## Be–F pair (neutral atoms, isolated), lowest-energy spin-unrestricted solution found
scalar-relativistic r²SCAN results
net number of unpaired electrons at 0.6 Å: 1
net number of unpaired electrons at 0.7 Å: 1
net number of unpaired electrons at 0.8 Å: 1
net number of unpaired electrons at 0.9 Å: 1
net number of unpaired electrons at 1 Å: 1
net number of unpaired electrons at 1.1 Å: 1

## pair of neutral Co atoms in vacuum, lowest-energy spin-unrestricted solution found
scalar-relativistic r²SCAN results
net number of unpaired electrons at 1.3 Å: 2
net number of unpaired electrons at 1.4 Å: 4
net number of unpaired electrons at 1.5 Å: 4
net number of unpaired electrons at 1.6 Å: 4
net number of unpaired electrons at 1.8 Å: 6
net number of unpaired electrons at 2 Å: 6

## F–Au pair (neutral atoms, isolated), lowest-energy spin-unrestricted solution found
scalar-relativistic r²SCAN results
net number of unpaired electrons at 0.25 Å: 0.00
net number of unpaired electrons at 0.3 Å: 0.00
net number of unpaired electrons at 0.35 Å: 0.00
net number of unpaired electrons at 0.4 Å: 0.00
net number of unpaired electrons at 0.45 Å: 0.00
net number of unpaired electrons at 0.5 Å: 0.00

## neutral gas-phase Ru atom, unrestricted Kohn–Sham, lowest solution located
scalar-relativistic r²SCAN results
net number of unpaired spins: 4
highest occupied orbital energy: -4.29 eV

## Cr–Co pair (neutral atoms, isolated), lowest-energy spin-unrestricted solution found
scalar-relativistic r²SCAN results
remark: spin-contaminated, so the true ground state's may differ
net number of unpaired electrons at 0.2 Å: 1
net number of unpaired electrons at 0.25 Å: 1
net number of unpaired electrons at 0.3 Å: 1
net number of unpaired electrons at 1.6 Å: 3
net number of unpaired electrons at 1.8 Å: 3
net number of unpaired electrons at 2 Å: 3

## C–F pair (neutral atoms, isolated), lowest-energy spin-unrestricted solution found
scalar-relativistic r²SCAN results
net number of unpaired electrons at 0.6 Å: 1
net number of unpaired electrons at 0.7 Å: 1
net number of unpaired electrons at 0.8 Å: 1
net number of unpaired electrons at 0.9 Å: 1
net number of unpaired electrons at 1 Å: 1
net number of unpaired electrons at 1.1 Å: 1

## Rb–Te pair (neutral atoms, isolated), lowest-energy spin-unrestricted solution found
scalar-relativistic r²SCAN results
net number of unpaired electrons at 2.2 Å: 1
net number of unpaired electrons at 2.4 Å: 1
net number of unpaired electrons at 2.6 Å: 1

## Cd–Ba pair (neutral atoms, isolated), lowest-energy spin-unrestricted solution found
scalar-relativistic CCSD(T) results
remark: unlike r2SCAN's
net number of unpaired electrons at 2.8 Å: 0.00
net number of unpaired electrons at 3 Å: 0.00

## K–Re pair (neutral atoms, isolated), lowest-energy spin-unrestricted solution found
scalar-relativistic r²SCAN results
net number of unpaired electrons at 2.8 Å: 4

## an isolated pair of neutral Rh and W atoms, lowest electronic state found, spin-unrestricted
scalar-relativistic CCSD(T) results
remark: less sure, as one determinant describes the pair poorly; unlike r2SCAN's
net number of unpaired electrons at 2 Å: 1

## O–Ru pair (neutral atoms, isolated), lowest-energy spin-unrestricted solution found
scalar-relativistic r²SCAN results
net number of unpaired electrons at 0.45 Å: 2
net number of unpaired electrons at 0.5 Å: 2
net number of unpaired electrons at 0.6 Å: 2
net number of unpaired electrons at 0.7 Å: 0.00
net number of unpaired electrons at 0.8 Å: 0.00
net number of unpaired electrons at 0.9 Å: 0.00

## an isolated pair of neutral Xe and Au atoms, lowest electronic state found, spin-unrestricted
scalar-relativistic Hartree-Fock results
remark: unlike r2SCAN's
net number of unpaired electrons at 0.6 Å: 5
net number of unpaired electrons at 0.9 Å: 3

## Li–Sc pair (neutral atoms, isolated), lowest-energy spin-unrestricted solution found
scalar-relativistic MP2 results
remark: unlike r2SCAN's
net number of unpaired electrons at 0.15 Å: 2

## Ca–Ga pair (neutral atoms, isolated), lowest-energy spin-unrestricted solution found
scalar-relativistic r²SCAN results
net number of unpaired electrons at 1.8 Å: 3
net number of unpaired electrons at 2 Å: 3
net number of unpaired electrons at 2.2 Å: 3
net number of unpaired electrons at 2.4 Å: 3
net number of unpaired electrons at 2.6 Å: 3

## Al–Mo pair (neutral atoms, isolated), lowest-energy spin-unrestricted solution found
scalar-relativistic r²SCAN results
remark: spin-contaminated, so the true ground state's may differ
net number of unpaired electrons at 0.7 Å: 1
net number of unpaired electrons at 2.2 Å: 5
net number of unpaired electrons at 2.4 Å: 5

## an isolated pair of neutral Cr and Fe atoms, lowest electronic state found, spin-unrestricted
scalar-relativistic MP2 results
remark: less sure, as one determinant describes the pair poorly; unlike r2SCAN's
net number of unpaired electrons at 1.4 Å: 0.00
net number of unpaired electrons at 1.6 Å: 4